We ran r²SCAN on Al3Sn(BO3)4 (R32) and found that its boron 2p occupation number per atom is 1.0, its DOS-weighted average of E − E_VBM over occupied B 2p states is -6.90 eV, its oxygen 2p occupation number per atom is 5.0 and its DOS-weighted average of E − E_VBM over occupied O 2p states is -5.15 eV.

We ran r²SCAN on CoFeNb4 (I422, tetragonal) and found that its minimum Fe–Co interatomic distance is 2.46 angstrom and its minimum Nb–Co interatomic distance is 2.63 angstrom.

We ran r²SCAN+U on CoNaKO3 (C2/c, monoclinic) and found that its ⟨V_Bader⟩(K) is 18.1 Å^3, its ⟨V_Bader⟩(Na) is 8.2 Å^3, its ⟨V_Bader⟩(Co) is 8.3 Å^3 and its ⟨V_Bader⟩(O) is 15.1 Å^3.

We ran r²SCAN+U+rVV10 on CrHgBr3 (R-3, rhombohedral) and found that its minimum Cr–Br interatomic distance is 2.51 angstrom and its nearest-neighbour Hg–Hg distance is 3.64 angstrom.

When IrLaSr2 (Amm2, orthorhombic) is calculated with r²SCAN+rVV10, the shear modulus is 13.8 GPa, the Young's modulus is 36.2 GPa, the negative ratio of transverse to axial strain is 0.31, the mass density is 5.63 g/cm^3, the B is 29.2 GPa and the Ranganathan–Ostoja-Starzewski anisotropy index is 1.8.

When Al3Au4Sc (R-3m, rhombohedral) is calculated with r²SCAN, the interband imaginary permittivity ε″ at 3 eV is 15 and the interband imaginary permittivity ε″ at 5 eV is 4.3.

We ran r²SCAN+rVV10 on antiperovskite Sr3SbN (Pm-3m, cubic) and found that its hull distance is 0.0 meV/atom, its cohesive energy of the solid is 3.85 eV per atom, its mass density is 4.81 g/cm^3 and its spin-orbit-corrected formation energy per atom is -1.170 eV per atom.

When BiIn6Zn (C2/m, monoclinic) is calculated with r²SCAN, the interband imaginary permittivity ε″ at 3 eV is 6.8 and the interband imaginary permittivity ε″ at 5 eV is 1.3.